DFT results

Crystal & Symmetry & System & Theory & Remark & Result \\
\hline
monoclinic ZrO2 & P21/c & Sc on Zr's site next to a vacancy of O, charge 0, spin 1/2, on the O site with 3 Zr at a mean 2.09 Å, about C1 symmetry, nucleus: Zr with 7 O at 2.06 to 2.27 Å, 3.4 Å from the atom with the most spin & r2SCAN on HSE06 geometries & - & net spin on the atom (in its Voronoi cell) 0.008 electrons \\
hexagonal La2O3 & P-3m1 & Ge on La's site next to interstitial H, charge +1, spin 1/2, about Cs symmetry, nucleus: La with 7 O at 2.34 to 2.66 Å, 3.45 Å from the atom with the most spin & PBEsol on HSE06 geometries & this charge is never the stable one & net spin on the atom (in its Voronoi cell) 0.006 electrons \\
Ru(0001)-p(2×2)-O (θ = 1/4, hcp sites) & - & surface Ru atom (bonded to 9 Ru, and to N of the adsorbate; 1.2 Å below the adsorbate-free surface's top heavy atom) beside intact adsorbed (3-aminopropyl)triethoxysilane, surface coverage 0.57 nm⁻² & r2SCAN on r2SCAN+rVV10 geometries & - & Bader charge of Ru (ground state) 0.13 e; Bader charge of Ru (with the core hole, counting its charge) -0.17 e \\
tetragonal SrTiO3 & I4/mcm & Cd on Ti's site, charge -1, spin 1/2, about C1 symmetry, nucleus: Sr with 11 O at 2.45 to 2.96 Å, 2.81 Å from the atom with the most spin & HSE06 hybrid DFT & this charge is never the stable one; some of the distortion may be the host's own; the isotropic part lacks core polarization & isotropic ⁸⁷Sr hyperfine coupling a 3.79 MHz; axial ⁸⁷Sr hyperfine coupling b (A∥ = a + 2b) -0.17 MHz \\
wurtzite AlN & P63mc & interstitial Al, net spin 1 μB at charge +2 and 0 μB at charge +1 & HSE06 hybrid DFT & one charge is never the lowest (negative U); such barriers missed their lab check, and real ones can be far lower & classical capture barrier from the configuration-coordinate curves (electron capture at charge +2) 0.43 eV; Marcus capture barrier (electron capture at charge +2) 0.14 eV; classical capture barrier from the configuration-coordinate curves (hole capture at charge +1) 2.09 eV; Marcus capture barrier (hole capture at charge +1) 0.94 eV \\
clean GaAs(110) & - & etch step *GaCl2 + Cl2(g) → *GaCl2-Cl + Cl (on 1 As), where Cl is shared with Ga (Cl2 splitting its Cl-Cl bond; once the site has reacted with 2 Cl2), 1.35 nm² surface cell & r2SCAN+rVV10 & not checked against measurements; a barrierless path may exist; a higher saddle may lie on the way; a lower path may exist; the molecule first splits at other atoms; the saddle covers only a later part of the step; the saddle covers only part of the step & reverse barrier 0.15 eV \\
outward B migration at ferromagnetic Ni(111) & - & 2.1 B/nm², most stable site at 2.15–4.3 Å depth → most stable site at depth ≤ 2.15 Å & rev-vdW-DF2 + harmonic transition-state theory & not checked against measurements & log10 of the rate constant in s⁻¹ (200 °C) -1.8; log10 of the rate constant in s⁻¹ (300 °C) 0.8; log10 of the rate constant in s⁻¹ (400 °C) 2.7 \\
low-cristobalite SiO₂(101) (single-silanol coverage: 4.9 nm⁻²) & - & band of the Si-O stretch of OH bonded to Si (the higher in wavenumber of 2 such; one mode per cell) at the reacting site after the step O-Ru(C5H5)(CO)2* + H2O → O-Ru(OH)(CO)2* + CpH (earlier: RuCpEt(CO)2 binds at O-H and loses Et as C2H6), cell area 1.6 nm² & r2SCAN+rVV10 & not checked against measurements; the product may have lower forms & infrared intensity (per cell, field normal to the surface) 59 km/mol \\
diamond-cubic germanium & - & S_Ge–In_Ge pair, lowest-energy configuration for each charge state & DD-r2SCAN & - & lowest principal value of the elastic dipole (positive if it expands the crystal) (charge -1, Fermi level at the valence band top) 0.4 eV; middle principal value of the elastic dipole (positive if it expands the crystal) (charge -1, Fermi level at the valence band top) 3.0 eV; highest principal value of the elastic dipole (positive if it expands the crystal) (charge -1, Fermi level at the valence band top) 14.6 eV \\
GaAlSb₂ & P-4m2, no. 115 & Ge_Ga center, ordered alloy, under the most favorable growth conditions for the defect, Δμ_Ge = 0 eV and Δμ_Ga = -0.41 eV relative to the elemental phases & r2SCAN+rVV10 with HSE06 band edges & not converged with the cell's size; not checked against measurements & formation energy with Fermi level at valence band top (charge 0) 1.01 eV \\
MoBr₄ on Mo₃Si(110) with Si termination and an Cl precoverage of 7.4 per nm² & - & surface cell area 1.35 nm² & rev-vdW-DF2 & this method missed its lab check on clean surfaces; the layer rearranges into a higher form than its reference, and a lower one may exist; it may split as it lands; it binds differently on the clean surface & change in adsorption energy from the clean surface (positive if weaker) 2.69 eV \\
amorphous In-Ga-Zn-O (In:Ga:Zn = 4:1:1) & - & O atom (neighbours Zn at 1.89 Å (which has 3 O), Ga at 1.94 Å (5 O), Zn at 2.09 Å (4 O), In at 2.17 Å (6 O); 2.84 Å from the defect) at an O vacancy holding one H (charge +1; as H on metal; the missing O was bonded to 3 In and 1 Zn; nearest metals In at 2.2 Å, In at 2.3 Å, Zn at 2.5 Å, In at 2.6 Å and Ga at 3.3 Å) & HSE06 ΔSCF on r2SCAN geometries & not checked against measurements; a learned potential made the glass; without the cell's charged background, about 0.2 eV higher per unit of positive charge & core-level O 1s binding-energy shift (relative to its element's mean in the defect-free film) 0.58 eV \\
rutile titanium(IV) oxide & - & V_O–Ga_Ti pair, charge 0, spin 1/2, about C1 symmetry, nucleus: O with 3 Ti at 1.86 to 2.02 Å, 2.02 Å from the atom with the most spin & r2SCAN on HSE06 geometries & the defect's images may have set the spin's place; the sign means little, as η is near 1 & quadrupole coupling eQVzz/h of ¹⁷O -1.19 MHz \\
zinc-blende SiGe & F-43m, no. 216 & V_Ge–V_Ge pair, ordered-alloy cell, N↑ − N↓ equivalent to 0 μB with defect charge 0 and 1 μB with defect charge -1 & HSE06 hybrid DFT & the same atoms are lower as another defect; the spin is unsure; may be a broken-symmetry spin state; such barriers missed their lab check, and real ones can be far lower & Marcus capture barrier (hole capture at charge -1) 0.06 eV \\
Pd₂Si (dipalladium silicide) & P-62m, no. 189 & vacancy-mediated W diffusion, Pd-substitutional, in a pair with V_Pd, rich limits at Δμi = 0 or zero vacancy formation energy, whichever is reached first, without other compounds & PBEsol on r2SCAN geometries & the same calculation in r2SCAN missed its lab check; diffusion in real samples may be far faster & activation energy of diffusion with equilibrium vacancies (Pd-rich) 3.20 eV; activation energy of diffusion with equilibrium vacancies (Si-rich) 2.06 eV \\
bare θ-TaN(0001), ending in Ta & - & ordered monolayer of the amine C12H27N (R-NH2 → RNH2*, R = dodecyl), 3.84 molecules per nm², 2 per cell & r2SCAN+rVV10 on rev-vdW-DF2 geometries & not checked against measurements; the uncoated surface has a lower, rebuilt form & reaction energy per molecule (from the uncoated surface and the gas, negative if favourable) -2.20 eV \\